The (110) surface of YInN2 in P4/mmm (7.2 Å film) was studied in DFT (PBE) (remark: doubtful: the k-mesh, or the interpolation on it, may be too coarse), where its density of states at the Fermi level equals 0.075 states/eV per atom.
Within DFT (PBEsol), MoTa (010) in Cmmm (d_slab = 6.9 Å) is found to have a density of states within about 0.2 eV of the Fermi level of 0.954 states/eV per atom.